Calculated properties

With PBEsol on HSE06 geometries, we obtain for a tantalum–lanthanum defect pair (Ta_Hf–La_Zr) in HfZrO4 (HZO) (space group Pc, no. 7) (polar orthorhombic phase, Hf and Zr in alternate (001) planes, charge -1, spin 1/2, about C1 symmetry, nucleus: Zr with 7 O at 2.04 to 2.26 Å, 3.45 Å from the atom with the most spin) (remark: not checked against measurements) a ⁹¹Zr quadrupole coupling constant CQ of -14.8 MHz. Calculations on Hf0.5Zr0.5O2:(Al,H) in the polar Pca2₁ phase, 3.12% cation-site Al and 1.56% anion-site H (zero external stress, single Zr16Hf15AlO63H SQS cell, concerted ferroelectric switching via tetragonal geometry) with DFT-LDA (remark: the same calculation in r2SCAN+rVV10 missed its lab check; real films switch at far lower fields) yield an intrinsic switching field from the maximum slope of the energy path, forward of 13.7 MV/cm and an intrinsic coercive field from max. dE/dP along the path, backward switching of 10.9 MV/cm. With HSE06 on r2SCAN geometries, we obtain for an O vacancy holding one H (charge 0; as H on metal; the missing O was bonded to 1 Ga and 3 Zn; nearest metals Zn at 1.7 Å, Zn at 2.0 Å, Ga at 2.2 Å, Zn at 2.7 Å and Zn at 3.0 Å) in amorphous gallium zinc oxide with an atomic Ga:Zn ratio of 1:1 (remark: not checked against measurements; a learned potential made the glass; it may ionize in a larger cell; this form is never the stable one in HSE06) a root-mean-square width of the entire electron spin resonance spectrum arising from indium, gallium and hydrogen hyperfine interactions of 5.1 mT, a standard deviation of the complete electron paramagnetic resonance line shape from hyperfine coupling to all indium, gallium and hydrogen nuclei but the single largest contributor of 4.0 mT and an unpaired-spin participation ratio relative to the cell size (about 160 atoms) of 0.044. Calculations on the reaction MoO2(acac)2* → MoO2(CH3C(O)CHC(CH2)O)(acac)* + H* on Mo(111) (acac: acetylacetonate) with rev-vdW-DF2 (remark: this method puts whole depositions too far uphill) yield a ΔrE for separately adsorbed species of -1.27 eV. With binary-encounter-Bethe (BEB) theory on G0W0 levels//ωB97X-D3(BJ), we obtain for gaseous Ga(NH2) (name: amidogallium) (remark: this method missed its lab check) a peak total electron-impact ionisation cross-section of 6.43 Å². With LDA on PBEsol geometries, we obtain for F randomly substituted for Si in NiSi (nickel monosilicide) (space group Pnma, no. 62) (c = 3.1/100 per lattice site, or 6% relative to Si sites only) (remark: a cell changed shape, which a film might not allow) a DOS at EF of 0.29 states/(eV atom). Calculations on crystalline Si3Ge (P-4m2) with 7.5×10²⁰ cm⁻³ of Be impurities at 6.25% Ge-site occupancy (chemically ordered alloy, periodic neutral impurities, r2SCAN lattice of the undoped host, spin-orbit coupling neglected) with LAK on r2SCAN geometries (remark: not checked against measurements) yield a valence band maximum relative to the Fermi level in the undoped crystal with the same hole density and a uniform neutralising background of 0.419 eV. With binary-encounter-Bethe (BEB) theory on G0W0 levels//ωB97X-D3(BJ), we obtain for gaseous CuCp(thf) (name: (cyclopentadienyl)(tetrahydrofuran)copper) (remark: not checked against measurements) a total electron-impact ionization cross section at 50 eV of 27.0 Å², a total electron-impact ionization cross section at 70 eV of 29.0 Å², a total electron-impact ionization cross section at 100 eV of 28.8 Å², a total electron-impact ionization cross section at 200 eV of 24.0 Å², a total electron-impact ionization cross section at 500 eV of 14.9 Å² and a total electron-impact ionization cross section at 1000 eV of 9.26 Å².